DFT results

We ran DD-PBE0 on HSE06 geometries on a complex of a N monovacancy and Si incorporated on the Al sublattice in aluminum nitride (charge +1, spin 1/2, about Cs symmetry, nucleus: Al with 3 N at 1.88 to 1.90 Å, 3.19 Å from the atom with the most spin, mean of 2 alike) and found that its ²⁷Al nuclear quadrupole coupling constant (NQCC) is 10.6 MHz and its net spin within the atom's Voronoi cell is 0.113 electrons. When a complex of an interstitial H atom and Ga incorporated on the Al sublattice in α-alumina (charge 0, spin 1/2, about C3 symmetry, nucleus: Al with 6 O at 1.89 to 1.96 Å and 1 H at 1.96 Å, 1.96 Å from the atom with the most spin) is calculated with HSE06 hybrid DFT (remark: this charge is never the stable one), the ²⁷Al nuclear quadrupole coupling constant (NQCC) is 0.65 MHz, the net spin within the atom's Voronoi cell is 0.001 electrons, the Ns↑ − Ns↓ in the atom's PAW sphere is -0.003 electrons, the p-projected spin magnetization within the atom's PAW sphere is -0.002 electrons and the Nd↑ − Nd↓ in the atom's PAW sphere is 0.004 electrons. We ran r2SCAN on HSE06 geometries on a complex of Ti incorporated on the Hf sublattice and Al incorporated on the Hf sublattice in monoclinic hafnium oxide [P21/c] (charge 0, spin 1/2, about C1 symmetry, nucleus: Al with 6 O at 1.85 to 2.10 Å, part of the defect, 2.1 Å from the atom with the most spin) (remark: a lower, rearranged state exists) and found that its ²⁷Al nuclear quadrupole coupling constant (NQCC) is 6.05 MHz and its net spin within the atom's Voronoi cell is -0.008 electrons. We ran DD-PBE0 on HSE06 geometries on a complex of Al incorporated on the B sublattice and Al incorporated on the B sublattice in h-boron nitride (at the measured lattice, charge +1, spin 1/2, about C2 symmetry, nucleus: Al with 4 N at 1.75 to 2.02 Å, part of the defect, 1.8 Å from the atom with the most spin, mean of 2 alike) and found that its ²⁷Al nuclear quadrupole coupling constant (NQCC) is -12.8 MHz and its net spin within the atom's Voronoi cell is 0.001 electrons.